crystal	symmetry	system	functional	nearest-neighbour distance of Cd in the bulk, charge state -1 [Å]	Löwdin charge of Cd in the bulk, charge state -1 [e]
GaN (gallium nitride)	P6₃mc	Cd substituting for Ga at a c-type threading screw dislocation (TSD), screw dislocation, b = [0001], line parallel to b, lowest-energy core configuration found, 1 defect per 10.4 Å of dislocation length	r²SCAN	2.18	1.54